Simulation summary

We ran DFT-PBE on monoclinic Sc2InGaN4 (C2, monoclinic) and found that its ΔE relative to the Pmm2 configuration is 3.493 meV/atom. When monoclinic GaAlPBi (Pm, monoclinic) is calculated with MS2 (remark: doubtful: it includes the strain energy of another functional's geometry), the ΔE relative to the Pmm2 configuration is 18.65 meV/atom. We ran DFT-PBEsol on orthorhombic TlGaPAs (Ima2, orthorhombic) and found that its ΔE relative to the Pmm2 configuration is 0.408 meV/atom. We ran DFT (LDA) on hexagonal ordered Ta0.5Nb0.5N (P-6m2, hexagonal) (remark: doubtful: it includes the strain energy of another functional's geometry) and found that its ΔE relative to the Pmm2 configuration is 1.759 meV/atom. When In3AlP2As2 (Pmm2) (Pm order) is calculated with DFT-r2SCAN, the ΔE relative to the Pmm2 configuration is -2.683 meV/atom. We ran PBE+D3 on In2PSb (P-4m2) (P-4m2 order with 50% unlike pairs) (remark: doubtful: it includes the strain energy of another functional's geometry) and found that its ΔE relative to the Pmm2 configuration is -0.047 meV/atom. We ran DFT-PBE on PdPtS2 (Pmmm) (Pmmm order with 67% unlike pairs) and found that its ΔE relative to the Pmm2 configuration is -0.159 meV/atom. When orthorhombic GaAlPSb (P2221, orthorhombic) is calculated with DFT-PBEsol, the ΔE relative to the Pmm2 configuration is -0.385 meV/atom. We ran WC on orthorhombic HgCdSeTe (P2221, orthorhombic) (remark: doubtful: it includes the strain energy of another functional's geometry) and found that its ΔE relative to the Pmm2 configuration is -0.717 meV/atom. We ran rSCAN on monoclinic InGaAsSb (Pm, monoclinic) (remark: doubtful: it includes the strain energy of another functional's geometry) and found that its ΔE relative to the Pmm2 configuration is 4.475 meV/atom. We ran PET-MAD-S 1.6 (machine-learned potential) on orthorhombic ordered InP0.25As0.75 (Fmm2, orthorhombic) and found that its ΔE relative to the Pmm2 configuration is -1.072 meV/atom. When NbW3S8 (P63/mmc) is calculated with r²SCAN+SOC (remark: doubtful: it includes the strain energy of another functional's geometry), the ΔE relative to the Pmm2 configuration is -6.490 meV/atom. We ran rSCAN on monoclinic ordered NbAs0.25P0.75 (Cm, monoclinic) (remark: doubtful: it includes the strain energy of another functional's geometry) and found that its ΔE relative to the Pmm2 configuration is 4.466 meV/atom. When tetragonal Pb2ZrSnO6 (I4mm, tetragonal) is calculated with MS2 (remark: doubtful: it includes the strain energy of another functional's geometry), the ΔE relative to the Pmm2 configuration is -12.96 meV/atom. We ran SevenNet-l3i5 (machine-learned potential) on monoclinic ordered Ga0.75Al0.25Sb (Pc, monoclinic) and found that its ΔE relative to the Pmm2 configuration is -0.058 meV/atom. We ran MS2 on orthorhombic ordered Ga0.75Al0.25As (Fmm2, orthorhombic) (remark: doubtful: it includes the strain energy of another functional's geometry) and found that its ΔE relative to the Pmm2 configuration is 0.255 meV/atom. We ran DFT-PBE on double perovskite ScBa2TaO6 (Fm-3m) (P4/mmm order with 100% unlike pairs) and found that its ΔE relative to the Pmm2 configuration is -56.62 meV/atom. When orthorhombic ordered GaP0.25As0.75 (Fmm2, orthorhombic) is calculated with GFN1-xTB (tight binding), the ΔE relative to the Pmm2 configuration is -1.695 meV/atom. We ran DFT-PBE on orthorhombic ordered Sn0.75Ge0.25O2 (Immm, orthorhombic) and found that its ΔE relative to the Pmm2 configuration is -6.743 meV/atom. We ran SevenNet-l3i5 (machine-learned potential) on Nb2CN (Pmmm) (Pmmm order) and found that its ΔE relative to the Pmm2 configuration is 8.583 meV/atom. We ran PET-MAD-S 1.6 (machine-learned potential) on monoclinic Nb4CN3 (C2/m, monoclinic) (C2/m order) and found that its ΔE relative to the Pmm2 configuration is 3.780 meV/atom. When triclinic In3Al3P3Sb2As (P1, triclinic) is calculated with DFT-r2SCAN, the ΔE relative to the Pmm2 configuration is -4.831 meV/atom. When orthorhombic PbHg2ZnTe4 (Aem2, orthorhombic) is calculated with PBE+D3(BJ) (remark: doubtful: it includes the strain energy of another functional's geometry), the ΔE relative to the Pmm2 configuration is 17.19 meV/atom. We ran DFT-PBE on In4PAs2Sb (Pm) and found that its ΔE relative to the Pmm2 configuration is 4.282 meV/atom.